Relaxed structures from a DFT study of interstitial C near the interface of SiO2 on 4H-SiC(11-20)

They can include metastable forms and reference structures, such as a clean host or a free molecule. Learned potentials proposed many of the starting structures, and made any amorphous part.

A periodic cell (C81H4O57Si106, charge -1, net moment 1 μB), relaxed in r2SCAN:
248
Lattice="10.6618 0 0 0 10.0772 0 0.455 0.5969 26.1351" pbc="T T T"
C 8.064 2.143 0.478
Si 2.769 0.186 0.592
C 2.789 2.111 0.555
C 4.526 7.104 0.648
Si 6.315 7.65 0.648
C 6.382 9.547 0.584
Si 8.078 0.239 0.673
Si 0.987 2.678 0.709
Si 6.292 2.751 0.744
C 0.91 4.575 0.733
Si 4.544 5.215 0.706
C 10.02 7.258 0.71
C 1.044 9.547 0.657
C 6.309 4.623 0.794
Si 9.893 5.387 0.759
Si 1.147 7.707 0.858
Si 0.091 0.208 2.105
Si 5.394 0.178 2.135
Si 8.985 2.76 2.098
C 0.087 2.094 2.172
C 5.415 2.066 2.227
Si 3.655 2.696 2.171
C 3.655 4.58 2.219
C 9 4.652 2.24
C 7.241 7.136 2.203
Si 3.689 7.747 2.242
Si 9.017 7.806 2.211
C 3.628 9.65 2.175
C 8.97 9.695 2.18
Si 1.891 5.216 2.253
Si 7.22 5.25 2.294
C 1.956 7.079 2.34
C 0.982 9.63 3.617
Si 2.748 0.2 3.748
Si 8.038 0.222 3.701
C 2.753 2.092 3.73
C 8.066 2.118 3.662
Si 0.974 2.771 3.696
C 6.29 9.634 3.686
Si 6.304 2.708 3.756
C 1.006 4.631 3.767
C 6.317 4.6 3.797
Si 4.544 5.218 3.776
Si 9.887 5.247 3.786
C 4.579 7.117 3.765
C 9.888 7.145 3.754
Si 1.006 7.747 3.808
Si 6.345 7.753 3.754
Si 10.586 0.348 4.936
C 10.652 2.225 5.09
Si 8.946 2.775 5.225
C 8.92 9.637 5.209
Si 5.445 0.176 5.285
C 5.458 2.07 5.304
Si 3.668 2.685 5.308
C 3.672 4.578 5.316
C 8.976 4.64 5.31
Si 1.882 5.184 5.348
Si 7.214 5.242 5.329
C 1.9 7.11 5.339
C 7.23 7.132 5.298
Si 3.676 7.729 5.316
Si 9.014 7.752 5.299
C 3.658 9.616 5.303
C 0.785 0.39 6.429
Si 8.164 0.189 6.82
C 8.148 2.083 6.819
Si 0.971 2.324 6.779
C 4.584 7.098 6.848
C 9.918 7.106 6.842
Si 6.36 7.737 6.848
C 6.372 9.625 6.835
C 2.869 2.037 6.868
Si 6.36 2.683 6.857
C 1.017 4.498 6.86
C 6.353 4.577 6.865
Si 4.573 5.197 6.86
Si 9.933 5.181 6.85
Si 1.066 7.642 6.937
Si 2.912 10.224 6.942
C 1.257 9.432 7.27
C 5.5 2.049 8.416
Si 3.713 2.67 8.396
Si 9.048 2.673 8.393
C 3.715 4.549 8.409
C 9.038 4.564 8.396
Si 1.919 5.126 8.399
Si 7.263 5.196 8.397
C 7.265 7.094 8.384
Si 3.722 7.693 8.412
Si 9.048 7.718 8.387
C 9.055 9.605 8.384
Si 5.532 10.232 8.42
C 10.797 2.027 8.493
C 1.959 7.016 8.456
C 3.799 9.579 8.466
Si 0.179 10.217 8.558
C 2.819 2.032 9.935
C 8.15 2.048 9.945
Si 4.608 5.179 9.942
Si 9.942 5.184 9.928
C 4.628 7.069 9.935
C 9.947 7.083 9.934
Si 6.4 7.708 9.933
Si 8.175 10.23 9.941
Si 1.039 2.667 9.986
Si 6.379 2.669 9.957
C 1.051 4.544 9.975
C 6.388 4.558 9.95
Si 1.068 7.69 9.973
C 6.41 9.597 9.959
Si 2.836 10.213 9.969
C 1.057 9.58 10.084
C 5.477 2.044 11.509
Si 3.698 2.651 11.46
Si 9.039 2.667 11.481
C 3.726 4.533 11.486
C 9.064 4.557 11.475
Si 1.959 5.18 11.5
Si 7.288 5.185 11.478
C 1.964 7.071 11.507
C 7.313 7.082 11.466
Si 3.738 7.687 11.46
Si 9.085 7.714 11.477
C 3.724 9.576 11.509
C 9.049 9.601 11.494
Si 5.487 10.228 11.487
C 10.806 2.053 11.569
Si 10.825 10.232 11.569
C 4.682 7.011 12.935
C 2.768 2.008 12.952
C 8.115 2.024 13.019
C 6.409 4.547 13.042
Si 4.627 5.134 13.023
Si 9.982 5.207 12.988
C 9.987 7.09 13.03
Si 6.417 7.716 12.976
C 6.343 9.607 13.027
Si 2.804 10.205 13.038
Si 8.121 10.203 13.019
Si 1.05 2.7 13.104
Si 6.362 2.664 13.063
C 1.112 4.596 13.083
Si 1.108 7.718 13.05
C 1.04 9.593 13.1
Si 3.888 7.653 14.431
Si 3.6 2.569 14.47
Si 9.003 2.709 14.46
C 9.068 4.588 14.501
Si 7.318 5.276 14.515
C 7.295 7.135 14.525
C 3.758 9.495 14.528
C 9.022 9.534 14.508
C 5.389 2.016 14.6
C 10.747 2.014 14.634
C 3.754 4.474 14.613
Si 2.02 5.299 14.628
C 2.106 7.179 14.574
Si 9.054 7.679 14.551
Si 5.485 10.197 14.616
Si 10.732 10.194 14.578
H 8.518 9.902 15.41
H 2.903 2.064 15.669
O 4.79 7.233 15.769
O 5.495 2.676 15.917
O 0.989 5.025 15.861
O 6.468 4.984 15.883
Si 10.043 5.288 15.939
O 9.731 6.899 15.882
O 0.584 9.448 15.942
O 6.236 9.437 15.875
O 3.087 9.451 15.852
O 8.455 2.326 15.979
O 0.347 2.407 16.05
Si 5.015 4.27 16.005
Si 6.327 7.788 15.991
Si 1.807 8.383 15.993
Si 9.678 2.787 16.967
O 9.614 4.407 17.249
O 4.371 4.625 17.434
O 1.67 7.567 17.375
O 6.965 7.446 17.451
O 9.631 2.034 18.362
Si 7.17 8.107 18.924
Si 4.558 4.292 18.991
Si 1.722 7.789 18.965
O 8.601 8.881 18.977
O 5.857 9.035 19.142
O 3.294 8.05 19.243
O 3.974 2.838 19.293
O 6.127 4.309 19.359
O 0.623 8.919 19.358
O 3.748 10.448 19.61
Si 9.295 2.1 19.933
O 3.766 5.351 19.897
O 1.392 6.472 19.856
Si 4.413 9.026 19.859
Si 9.827 9.207 20.007
Si 3.291 1.747 20.234
O 1.695 1.97 20.222
O 7.746 2.429 20.202
O 7.202 7.072 20.158
O 9.686 0.655 20.497
O 10.164 3.215 20.709
Si 6.861 3.689 20.663
Si 2.474 5.705 20.797
Si 0.987 2.972 21.278
O 7.731 4.854 21.346
O 1.769 4.381 21.371
O 9.704 8.376 21.376
O 4.601 8.65 21.418
Si 7.163 6.339 21.599
O 5.76 3.265 21.742
O 3.685 1.786 21.797
O 3.011 6.614 22.03
O 5.641 6.347 22.161
Si 4.405 7.371 22.391
Si 4.968 2.217 22.661
O 8.085 7.002 22.744
O 0.993 2.305 22.758
Si 8.961 8.355 22.805
O 5.882 0.936 22.952
O 7.972 9.595 23.092
Si 7.175 0.68 23.892
O 8.05 2.052 23.885
O 4.41 7.905 23.907
O 10.104 8.28 23.945
O 4.506 2.913 24.026
O 10.012 3.796 23.999
Si 0.833 3.161 24.12
O 2.203 4.047 24.297
O 7.564 4.589 24.408
Si 8.616 3.329 24.715
Si 3.611 3.694 25.106
O 6.451 10.487 25.341
O 7.422 7.443 25.447
Si 3.947 8.373 25.374
Si 10.278 9.003 25.372
O 0.957 9.963 25.424
O 4.294 5.122 25.508
Si 7.741 5.818 25.488
O 3.861 10.013 25.461
O 9.126 10.143 25.487
O 0.735 2.475 25.58
H 5.976 2.916 25.713
O 9.352 5.674 25.653
O 2.455 7.766 25.679
H 1.883 5.581 25.999

A periodic cell (C81H4O57Si106, charge +2), relaxed in r2SCAN:
248
Lattice="10.6618 0 0 0 10.0772 0 0.455 0.5969 26.1351" pbc="T T T"
C 8.095 2.111 0.496
Si 2.796 0.158 0.581
C 2.818 2.076 0.565
C 4.545 7.075 0.642
Si 6.333 7.622 0.628
C 6.406 9.518 0.579
Si 8.103 0.213 0.667
Si 1.016 2.635 0.724
Si 6.324 2.725 0.732
C 0.925 4.529 0.747
Si 4.567 5.187 0.685
Si 9.913 5.352 0.745
C 10.043 7.221 0.712
C 1.076 9.507 0.685
C 6.331 4.596 0.786
Si 1.168 7.662 0.838
Si 0.107 0.176 2.116
Si 5.431 0.152 2.118
Si 3.695 2.67 2.149
Si 9.01 2.73 2.093
C 5.456 2.039 2.236
C 0.113 2.054 2.229
C 3.68 4.552 2.218
C 9.02 4.619 2.241
Si 1.907 5.156 2.243
C 7.26 7.108 2.199
Si 3.71 7.711 2.217
Si 9.034 7.768 2.192
C 3.66 9.616 2.175
C 8.997 9.658 2.196
Si 7.241 5.223 2.272
C 1.975 7.025 2.331
Si 2.8 0.18 3.715
Si 8.075 0.2 3.694
C 2.794 2.065 3.728
C 8.126 2.087 3.697
Si 1.012 2.678 3.75
Si 4.574 5.203 3.749
Si 6.367 7.726 3.734
C 1.027 9.596 3.656
C 6.327 9.611 3.695
Si 6.345 2.687 3.751
C 1.008 4.55 3.787
C 6.343 4.575 3.791
Si 9.899 5.204 3.774
C 4.598 7.105 3.759
C 9.905 7.11 3.762
Si 1.025 7.695 3.761
Si 10.645 0.2 5.015
Si 5.486 0.171 5.264
C 0.124 2.036 5.304
C 5.473 2.062 5.306
Si 3.706 2.702 5.257
Si 8.996 2.693 5.27
C 3.699 4.576 5.303
C 9.008 4.571 5.309
Si 1.923 5.151 5.292
Si 7.226 5.205 5.316
C 1.937 7.049 5.285
C 7.233 7.102 5.294
Si 3.709 7.715 5.299
Si 8.992 7.712 5.279
C 3.678 9.619 5.299
C 8.943 9.615 5.254
C 0.766 9.257 6.384
Si 8.135 0.193 6.838
C 2.833 2.12 6.837
C 8.134 2.078 6.839
C 4.584 7.108 6.84
C 9.857 7.063 6.843
Si 0.998 7.415 6.811
Si 6.364 7.732 6.842
C 6.364 9.625 6.835
Si 3.07 0.287 6.893
Si 1.017 2.678 6.862
Si 6.35 2.696 6.855
C 1.018 4.573 6.861
C 6.353 4.584 6.864
Si 4.581 5.211 6.851
Si 9.872 5.162 6.855
C 1.275 9.953 7.31
C 5.475 2.076 8.407
C 10.779 2.13 8.448
Si 3.706 2.72 8.414
Si 8.985 2.717 8.407
C 3.699 4.596 8.401
C 9.011 4.589 8.406
Si 1.922 5.193 8.426
Si 7.235 5.222 8.407
C 1.91 7.117 8.391
C 7.249 7.12 8.386
Si 3.712 7.724 8.383
Si 9.025 7.728 8.41
C 3.748 9.62 8.434
C 9.036 9.632 8.393
Si 5.523 10.26 8.416
Si 10.713 0.298 8.674
C 2.797 2.079 9.923
C 8.126 2.077 9.947
C 6.364 4.593 9.949
Si 9.914 5.221 9.948
C 4.589 7.113 9.914
C 9.922 7.117 9.935
Si 6.372 7.735 9.939
Si 1.031 2.729 10.009
Si 6.35 2.705 9.969
C 1.035 4.603 9.965
Si 4.59 5.221 9.956
Si 1.026 7.732 9.964
C 1.034 9.631 10.033
C 6.368 9.625 9.952
Si 2.821 10.268 9.978
Si 8.124 10.261 9.968
C 5.455 2.082 11.505
C 10.784 2.098 11.547
Si 3.68 2.698 11.477
Si 9.009 2.709 11.5
C 3.703 4.579 11.483
C 9.04 4.594 11.476
Si 1.94 5.23 11.516
Si 7.261 5.221 11.494
C 1.935 7.122 11.478
C 7.283 7.118 11.461
Si 3.712 7.728 11.461
Si 9.053 7.746 11.495
C 3.694 9.619 11.494
C 9.02 9.636 11.49
Si 5.457 10.268 11.501
Si 10.789 10.277 11.578
C 2.745 2.051 12.945
C 4.654 7.051 12.923
C 8.094 2.062 13.021
C 6.386 4.585 13.041
Si 4.605 5.173 13.041
Si 9.957 5.246 13.005
C 9.959 7.13 13.027
Si 6.39 7.752 12.988
C 6.315 9.644 13.022
Si 2.778 10.25 13.043
Si 8.09 10.243 13.036
Si 1.03 2.745 13.113
Si 6.341 2.704 13.077
C 1.089 4.639 13.076
Si 1.079 7.756 13.053
C 1.012 9.633 13.074
Si 3.863 7.692 14.433
Si 3.579 2.608 14.48
Si 8.982 2.748 14.478
C 9.044 4.625 14.504
Si 7.295 5.313 14.528
C 7.268 7.172 14.524
C 3.73 9.534 14.522
C 8.997 9.572 14.509
C 5.367 2.052 14.6
C 10.728 2.052 14.63
C 3.732 4.511 14.617
Si 2.001 5.34 14.64
C 2.081 7.218 14.559
Si 9.026 7.715 14.567
Si 5.457 10.234 14.629
Si 10.704 10.233 14.582
H 8.497 9.942 15.413
H 2.866 2.087 15.661
O 4.766 7.264 15.755
O 3.066 9.483 15.841
O 5.464 2.705 15.912
O 6.442 5.012 15.882
O 0.964 5.058 15.854
O 9.712 6.934 15.878
O 0.567 9.473 15.922
O 6.212 9.468 15.869
O 0.331 2.447 16.033
O 8.443 2.352 15.985
Si 4.991 4.302 16.031
Si 10.02 5.322 15.957
Si 6.301 7.82 16.009
Si 1.79 8.409 16.007
Si 9.668 2.811 16.985
O 9.592 4.433 17.25
O 6.951 7.465 17.446
O 1.664 7.575 17.366
O 4.348 4.641 17.452
O 9.654 2.05 18.367
Si 7.17 8.115 18.933
Si 4.548 4.256 19.007
Si 1.738 7.761 18.972
O 8.614 8.864 18.967
O 5.858 9.047 19.14
O 4.005 2.774 19.248
O 3.322 7.99 19.223
O 6.119 4.293 19.358
O 0.642 8.895 19.359
O 3.681 10.395 19.616
Si 9.3 2.08 19.943
O 3.741 5.269 19.942
O 1.397 6.442 19.851
Si 4.407 9 19.852
Si 9.842 9.184 19.999
Si 3.287 1.724 20.215
O 1.699 1.997 20.218
O 7.746 2.404 20.185
O 7.198 7.075 20.161
O 9.698 0.632 20.486
Si 6.872 3.67 20.651
O 10.149 3.184 20.755
Si 2.454 5.676 20.823
Si 0.982 2.958 21.3
O 7.747 4.838 21.325
O 1.726 4.382 21.44
O 9.712 8.352 21.37
O 4.61 8.624 21.411
Si 7.173 6.317 21.588
O 3.699 1.78 21.777
O 5.797 3.246 21.761
O 3.012 6.596 22.041
O 5.653 6.316 22.161
Si 4.416 7.34 22.37
Si 4.983 2.19 22.641
O 1.01 2.256 22.778
O 8.097 6.964 22.753
Si 8.975 8.316 22.794
O 5.882 0.899 22.954
O 7.989 9.551 23.118
Si 7.176 0.641 23.877
O 8.064 2.004 23.906
O 4.441 7.873 23.899
O 10.124 8.244 23.944
O 4.526 2.864 24.032
O 10.037 3.758 24.03
Si 0.85 3.105 24.134
O 2.209 4.004 24.336
O 7.577 4.545 24.412
Si 8.633 3.289 24.698
Si 3.633 3.657 25.088
Si 3.967 8.341 25.346
O 7.444 7.415 25.447
Si 10.3 8.966 25.358
O 6.467 10.459 25.351
O 4.31 5.084 25.512
Si 7.761 5.79 25.461
O 0.983 9.926 25.463
O 3.878 9.98 25.465
O 9.163 10.111 25.507
O 0.748 2.431 25.618
H 6.001 2.866 25.717
O 9.369 5.646 25.652
O 2.479 7.725 25.675
H 1.904 5.521 26.009

A periodic cell (C81H4O57Si106, charge -1, net moment 1 μB), relaxed in r2SCAN:
248
Lattice="10.6618 0 0 0 10.0772 0 0.455 0.5969 26.1351" pbc="T T T"
C 8.138 2.093 0.492
Si 2.847 0.129 0.572
C 2.858 2.054 0.555
C 4.593 7.051 0.63
Si 6.383 7.601 0.639
C 6.464 9.496 0.578
Si 8.16 0.188 0.683
Si 1.053 2.613 0.738
Si 6.365 2.701 0.747
C 0.967 4.506 0.747
Si 4.606 5.163 0.699
C 10.086 7.2 0.707
C 1.121 9.486 0.66
C 6.371 4.573 0.793
Si 9.955 5.329 0.766
Si 1.214 7.643 0.845
Si 0.169 0.144 2.12
Si 5.496 0.127 2.13
Si 9.059 2.707 2.118
C 3.725 9.591 2.137
C 0.154 2.027 2.212
C 5.498 2.015 2.23
Si 3.731 2.642 2.163
C 3.717 4.524 2.212
C 9.06 4.6 2.248
C 7.308 7.086 2.196
Si 3.756 7.686 2.22
Si 9.084 7.751 2.212
C 9.057 9.638 2.191
Si 1.943 5.133 2.267
Si 7.282 5.202 2.292
C 2.02 7 2.324
C 1.075 9.565 3.606
Si 2.849 0.139 3.691
Si 8.179 0.178 3.735
C 2.828 2.034 3.708
C 8.166 2.071 3.697
C 4.65 7.071 3.74
Si 6.415 7.713 3.744
C 6.422 9.595 3.682
Si 1.039 2.657 3.76
Si 6.39 2.664 3.762
C 1.041 4.529 3.786
C 6.379 4.555 3.794
Si 4.603 5.176 3.763
Si 9.938 5.188 3.799
C 9.942 7.094 3.767
Si 1.074 7.679 3.78
Si 0.182 0.133 5.131
Si 5.536 0.153 5.24
C 0.138 2.019 5.239
C 3.802 9.578 5.199
C 5.508 2.045 5.288
Si 3.723 2.669 5.268
Si 9.053 2.675 5.283
C 3.714 4.549 5.295
C 9.037 4.566 5.324
Si 1.917 5.122 5.344
Si 7.26 5.195 5.331
C 1.96 7.013 5.291
C 7.269 7.095 5.303
Si 3.726 7.692 5.272
Si 9.047 7.721 5.313
C 9.053 9.61 5.294
C 1.248 9.44 6.436
Si 2.912 10.225 6.726
C 2.875 2.039 6.791
Si 4.573 5.197 6.845
C 4.584 7.097 6.835
Si 1.062 7.649 6.8
Si 6.36 7.735 6.836
C 6.373 9.623 6.826
Si 8.164 0.187 6.859
C 8.149 2.081 6.855
Si 0.977 2.323 6.946
Si 6.359 2.682 6.851
C 1.017 4.496 6.882
C 6.353 4.575 6.863
Si 9.932 5.181 6.871
C 9.917 7.106 6.862
C 0.803 0.401 7.291
C 5.451 2.072 8.401
Si 3.663 2.686 8.357
C 3.674 4.578 8.389
C 8.977 4.636 8.41
Si 1.883 5.188 8.393
Si 7.215 5.24 8.4
C 1.895 7.115 8.404
C 7.225 7.128 8.39
Si 3.67 7.729 8.367
Si 9.013 7.744 8.403
C 3.655 9.614 8.36
Si 5.441 10.253 8.374
Si 8.94 2.768 8.452
C 8.92 9.627 8.469
C 10.644 2.227 8.647
Si 10.576 0.347 8.765
C 2.744 2.089 9.91
C 6.325 4.601 9.947
Si 4.548 5.22 9.931
Si 9.89 5.239 9.942
C 4.555 7.112 9.911
C 9.892 7.131 9.95
Si 6.328 7.746 9.922
Si 0.999 7.752 9.949
Si 2.735 10.272 9.909
C 8.047 2.091 9.981
Si 6.294 2.71 9.961
Si 0.972 2.775 10.048
C 1.015 4.642 9.992
C 6.276 9.632 9.952
Si 8.032 10.27 9.976
C 0.966 9.636 10.078
Si 3.623 2.702 11.449
Si 3.669 7.743 11.439
C 5.395 2.092 11.511
Si 8.964 2.716 11.501
C 3.663 4.587 11.482
C 9.003 4.606 11.482
Si 7.224 5.231 11.476
Si 1.905 5.256 11.511
C 1.899 7.141 11.494
C 7.245 7.13 11.459
Si 9.016 7.766 11.482
C 3.628 9.632 11.47
C 8.961 9.655 11.509
Si 5.385 10.277 11.48
C 10.737 2.112 11.607
Si 10.747 10.287 11.589
C 2.696 2.061 12.945
C 4.614 7.064 12.919
C 8.043 2.075 13.042
C 6.345 4.597 13.041
Si 4.564 5.185 13.019
Si 9.918 5.259 12.996
C 9.92 7.143 13.034
Si 1.041 7.773 13.045
Si 6.348 7.766 12.966
C 6.262 9.657 13.016
Si 2.726 10.258 13.015
Si 8.041 10.256 13.035
Si 6.29 2.713 13.061
Si 0.983 2.757 13.127
C 1.051 4.655 13.089
C 0.963 9.645 13.108
Si 3.822 7.705 14.417
Si 3.532 2.621 14.462
Si 8.937 2.759 14.483
C 9.003 4.638 14.511
Si 7.253 5.327 14.515
C 7.228 7.187 14.517
C 3.687 9.546 14.505
C 8.949 9.587 14.522
C 5.317 2.064 14.593
C 3.692 4.526 14.614
Si 1.956 5.354 14.632
C 2.042 7.231 14.564
Si 8.987 7.73 14.556
Si 5.41 10.246 14.605
Si 10.662 10.244 14.594
C 10.688 2.067 14.652
H 8.448 9.948 15.428
H 2.836 2.117 15.662
O 4.723 7.289 15.76
O 3.008 9.517 15.824
O 5.442 2.721 15.907
O 6.401 5.038 15.883
O 0.925 5.082 15.865
Si 9.979 5.341 15.947
O 9.662 6.951 15.888
O 6.161 9.491 15.866
O 8.408 2.377 16.01
Si 4.956 4.312 16.006
Si 6.262 7.842 15.982
Si 1.748 8.43 15.986
O 0.51 9.48 15.953
O 0.3 2.46 16.061
Si 9.639 2.84 16.987
O 9.561 4.46 17.262
O 6.92 7.502 17.434
O 1.661 7.597 17.361
O 4.329 4.634 17.451
O 9.639 2.08 18.378
Si 7.166 8.136 18.913
Si 4.556 4.245 18.991
Si 1.747 7.77 18.956
O 8.617 8.876 18.964
O 3.336 7.978 19.221
O 5.863 9.079 19.158
O 4.057 2.748 19.252
O 6.126 4.304 19.35
O 0.655 8.905 19.365
O 3.644 10.381 19.612
O 1.404 6.45 19.838
Si 9.3 2.09 19.949
O 3.73 5.236 19.938
Si 4.406 9.005 19.853
Si 9.849 9.189 19.996
O 7.203 7.081 20.13
Si 3.307 1.723 20.222
O 1.727 2.037 20.218
O 7.746 2.41 20.201
O 9.706 0.638 20.479
Si 6.871 3.682 20.65
O 10.155 3.183 20.767
Si 2.456 5.683 20.814
Si 0.991 2.971 21.314
O 7.756 4.852 21.303
O 1.706 4.41 21.444
O 9.732 8.354 21.364
O 4.607 8.636 21.411
Si 7.181 6.333 21.565
O 5.789 3.264 21.749
O 3.74 1.751 21.775
O 3.021 6.609 22.02
O 5.655 6.321 22.115
Si 4.426 7.345 22.371
Si 5.015 2.186 22.65
O 8.101 6.983 22.719
O 1.047 2.256 22.773
Si 8.999 8.321 22.8
O 5.943 0.915 22.94
O 8.024 9.567 23.095
Si 7.228 0.652 23.891
O 8.116 2.013 23.893
O 4.47 7.854 23.892
O 10.146 8.23 23.937
O 4.553 2.855 24.027
O 10.08 3.749 24.02
Si 0.895 3.104 24.144
O 2.26 3.995 24.312
O 7.631 4.542 24.408
Si 8.683 3.284 24.728
Si 3.669 3.642 25.11
O 6.518 10.448 25.343
O 7.491 7.393 25.44
Si 4.008 8.319 25.359
Si 10.344 8.948 25.368
O 1.03 9.899 25.424
O 3.921 9.959 25.431
O 4.357 5.069 25.503
Si 7.804 5.768 25.489
O 9.208 10.101 25.493
O 0.798 2.416 25.604
H 6.052 2.864 25.714
O 9.414 5.619 25.661
O 2.52 7.704 25.664
H 1.947 5.511 26.016

A periodic cell (C81H4O57Si106, charge -2), relaxed in r2SCAN:
248
Lattice="10.6618 0 0 0 10.0772 0 0.455 0.5969 26.1351" pbc="T T T"
C 8.142 2.098 0.49
Si 2.851 0.133 0.58
C 2.862 2.06 0.554
C 4.598 7.057 0.631
Si 6.388 7.606 0.645
C 6.469 9.501 0.581
Si 8.166 0.191 0.688
Si 1.057 2.618 0.743
C 0.971 4.512 0.746
Si 4.609 5.169 0.704
C 10.09 7.206 0.707
C 1.123 9.493 0.655
Si 6.369 2.706 0.751
C 6.376 4.578 0.796
Si 9.96 5.334 0.772
Si 1.219 7.65 0.85
Si 0.176 0.148 2.123
Si 5.498 0.13 2.138
Si 9.067 2.711 2.123
C 3.728 9.597 2.14
C 0.159 2.031 2.207
C 5.503 2.019 2.23
Si 3.734 2.647 2.169
C 3.722 4.531 2.212
C 9.065 4.604 2.249
C 7.312 7.091 2.197
Si 3.759 7.695 2.228
Si 9.089 7.757 2.219
C 9.062 9.643 2.191
Si 1.947 5.139 2.272
Si 7.287 5.208 2.298
C 2.023 7.006 2.323
C 1.078 9.574 3.597
Si 2.851 0.143 3.71
Si 8.182 0.181 3.742
C 2.835 2.041 3.706
C 8.174 2.074 3.693
C 4.652 7.084 3.744
Si 6.415 7.721 3.75
C 6.425 9.602 3.684
Si 1.043 2.654 3.765
Si 6.399 2.668 3.765
C 1.044 4.528 3.784
C 6.383 4.56 3.794
Si 4.607 5.189 3.768
Si 9.945 5.191 3.804
C 9.945 7.098 3.769
Si 1.078 7.692 3.788
Si 5.526 0.156 5.249
C 0.146 2.006 5.234
C 3.794 9.601 5.222
Si 0.186 10.188 5.16
C 5.522 2.05 5.285
Si 3.738 2.678 5.267
Si 9.069 2.671 5.285
C 3.722 4.557 5.289
C 9.041 4.563 5.324
Si 1.922 5.122 5.345
Si 7.266 5.197 5.334
C 1.966 7.004 5.281
C 7.27 7.096 5.304
Si 3.719 7.719 5.283
Si 9.051 7.725 5.321
C 9.046 9.611 5.296
C 1.242 9.389 6.391
Si 2.821 0.161 6.793
C 2.9 2.065 6.775
Si 4.575 5.202 6.843
C 4.584 7.101 6.836
Si 1.065 7.646 6.789
Si 6.358 7.74 6.838
C 6.378 9.626 6.829
Si 8.174 0.185 6.862
C 8.156 2.079 6.853
Si 0.994 2.267 6.947
Si 6.366 2.68 6.85
C 1.02 4.509 6.88
C 6.356 4.576 6.863
Si 9.939 5.179 6.872
C 9.913 7.096 6.866
C 0.923 0.395 7.333
Si 3.666 2.687 8.344
C 5.456 2.069 8.4
Si 8.952 2.759 8.448
C 3.678 4.581 8.389
C 8.98 4.628 8.412
Si 1.884 5.19 8.388
Si 7.22 5.239 8.398
C 1.893 7.114 8.408
C 7.226 7.126 8.391
Si 3.667 7.734 8.365
Si 9.016 7.745 8.401
C 3.664 9.607 8.375
Si 5.438 10.247 8.371
C 8.936 9.624 8.469
C 10.653 2.217 8.642
Si 10.616 0.335 8.727
C 2.745 2.086 9.905
C 6.327 4.596 9.948
Si 4.55 5.219 9.927
Si 9.894 5.234 9.938
C 4.556 7.109 9.914
Si 6.327 7.746 9.919
Si 0.998 7.752 9.949
Si 2.717 10.267 9.888
C 8.052 2.086 9.98
Si 6.298 2.704 9.956
Si 0.975 2.767 10.039
C 1.017 4.636 9.993
C 9.891 7.124 9.952
C 6.282 9.63 9.954
Si 8.043 10.264 9.97
C 0.954 9.625 10.098
Si 3.623 2.695 11.44
Si 3.668 7.744 11.434
C 5.396 2.088 11.509
Si 8.967 2.71 11.496
C 3.665 4.58 11.481
C 9.004 4.601 11.483
Si 7.226 5.228 11.472
Si 1.907 5.251 11.505
C 1.9 7.135 11.497
C 7.246 7.125 11.46
Si 9.017 7.763 11.478
C 3.624 9.631 11.47
C 8.958 9.65 11.515
Si 5.383 10.271 11.473
C 10.737 2.106 11.608
Si 10.744 10.279 11.589
C 2.697 2.056 12.943
C 4.614 7.06 12.92
C 8.042 2.071 13.042
C 6.345 4.592 13.041
Si 4.564 5.182 13.012
Si 9.919 5.254 12.992
C 9.921 7.138 13.035
Si 1.042 7.77 13.041
Si 6.347 7.763 12.962
C 6.261 9.653 13.018
Si 2.726 10.252 13.011
Si 8.04 10.25 13.033
Si 6.29 2.708 13.056
Si 0.982 2.75 13.121
C 1.052 4.65 13.09
C 0.964 9.64 13.118
Si 3.822 7.702 14.415
Si 3.531 2.616 14.456
Si 8.938 2.754 14.479
C 9.004 4.634 14.511
Si 7.253 5.323 14.51
C 7.228 7.183 14.516
C 3.686 9.543 14.506
C 8.948 9.583 14.525
C 5.317 2.06 14.591
C 3.692 4.522 14.613
Si 1.955 5.349 14.627
C 2.042 7.226 14.566
Si 8.988 7.727 14.552
Si 5.409 10.242 14.6
Si 10.663 10.239 14.594
C 10.688 2.062 14.652
H 8.447 9.942 15.431
H 2.84 2.117 15.662
O 4.723 7.286 15.762
O 3.007 9.513 15.828
O 5.445 2.719 15.907
O 6.403 5.037 15.884
O 0.925 5.08 15.866
Si 9.979 5.338 15.942
O 9.66 6.947 15.89
O 6.16 9.489 15.867
O 8.408 2.376 16.011
Si 4.957 4.309 15.997
Si 6.262 7.84 15.976
Si 1.746 8.428 15.981
O 0.507 9.478 15.961
O 0.301 2.456 16.065
Si 9.64 2.84 16.983
O 9.563 4.46 17.262
O 4.333 4.633 17.447
O 6.92 7.503 17.433
O 1.66 7.597 17.361
O 9.636 2.083 18.378
Si 7.169 8.136 18.909
Si 4.56 4.254 18.987
Si 1.747 7.776 18.952
O 8.619 8.88 18.966
O 3.335 7.99 19.221
O 5.868 9.081 19.161
O 4.048 2.764 19.262
O 6.131 4.303 19.348
O 0.656 8.911 19.366
O 3.66 10.393 19.608
O 1.409 6.457 19.838
Si 9.304 2.097 19.948
O 3.744 5.258 19.93
Si 4.41 9.011 19.852
Si 9.85 9.194 19.998
O 7.206 7.081 20.127
Si 3.311 1.728 20.227
O 1.728 2.027 20.223
O 7.751 2.415 20.208
O 9.708 0.644 20.479
Si 6.872 3.686 20.652
O 10.163 3.19 20.762
Si 2.466 5.69 20.809
Si 0.997 2.972 21.313
O 7.755 4.858 21.304
O 1.722 4.408 21.427
O 9.735 8.361 21.366
O 4.605 8.643 21.411
Si 7.182 6.34 21.565
O 5.785 3.269 21.745
O 3.745 1.75 21.778
O 3.024 6.614 22.019
O 5.656 6.33 22.112
Si 4.428 7.354 22.377
Si 5.019 2.191 22.656
O 8.103 6.993 22.714
O 1.051 2.266 22.773
Si 9.002 8.331 22.804
O 5.953 0.924 22.94
O 8.028 9.577 23.089
Si 7.237 0.662 23.897
O 8.122 2.024 23.888
O 4.47 7.864 23.894
O 10.148 8.237 23.938
O 4.554 2.865 24.025
O 10.084 3.756 24.014
Si 0.901 3.116 24.147
O 2.268 4.004 24.303
O 7.638 4.551 24.407
Si 8.689 3.292 24.736
Si 3.672 3.648 25.117
O 6.524 10.455 25.342
O 7.496 7.398 25.44
Si 4.012 8.326 25.368
Si 10.348 8.955 25.373
O 1.034 9.905 25.414
O 3.926 9.966 25.431
O 4.364 5.076 25.501
Si 7.809 5.773 25.498
O 9.208 10.107 25.489
O 0.805 2.425 25.601
H 6.058 2.876 25.713
O 9.42 5.622 25.662
O 2.522 7.712 25.662
H 1.952 5.519 26.017
